harmonic transition-state theory on RPBE//rev-vdW-DF2 gives the reaction O2* → 2 O* on Ru(0001) precovered with 5.9 O per nm² (1.02 nm² cell) (remark: no saddle, as the path falls straight to the products) a log10 k<sub>f</sub>(200 °C) in s⁻¹ of 13.0, a log10 k<sub>f</sub>(300 °C) in s⁻¹ of 13.1, a log10 k<sub>f</sub>(400 °C) in s⁻¹ of 13.1 and a log10 k<sub>b</sub> (s⁻¹ per site, unit coverages) at 300 °C of -9.7. HSE06 on r2SCAN geometries gives an O atom (bonded to 3 In and 1 Zn; 3.08 Å from the defect) at an O vacancy holding one H (charge +1; as H on metal; the missing O was bonded to 1 In and 2 Zn; nearest metals Zn at 1.8 Å, In at 2.2 Å, Zn at 2.3 Å, In at 2.8 Å and Ga at 3.1 Å) in non-crystalline InGaZnO<sub>4</sub> formed by cooling at 270 kelvin per picosecond (remark: such values missed their lab check; a learned potential made the glass; includes a lasting rearrangement of the glass; the sign means little, as η is near 1) a ¹⁷O NMR quadrupolar coupling parameter C_Q of -2.08 MHz. DFT-r2SCAN gives an O vacancy with added H near the HfO<sub>2</sub>/Si(001) interface (0.3 Å into the amorphous HfO2 from interface 1, the upper (001) face of Si against HfO2) (remark: one site in one model; one charge is only metastable; the passivant doesn't stay bonded at the defect; its depth differs with its charge; the same calculation in HSE06 missed its lab check) a Fermi energy relative to the Si VBM at which charge states +1 and 0 are equally stable of 1.31 eV and a Fermi energy relative to the Si VBM at which charge states +1 and -1 are equally stable of 0.85 eV. HSE06 ΔSCF on r2SCAN+rVV10 geometries gives an F atom (bonded to Al of the surface; accepting an H bond from N) of reacted XeF2 (split into Xe (with no bond to the surface), F (with no bond to the surface) and F (on Al)) on AlN(0001), with NH2 on three in four of the top Al atoms and NH3 on the rest (coverage 1.00 per nm²) (remark: not checked against measurements; the slab has an unscreened polarization field; other products may be lower) a F 1s binding energy shift relative to F bonded to Xe in gas-phase XeF<sub>2</sub> of -2.56 eV.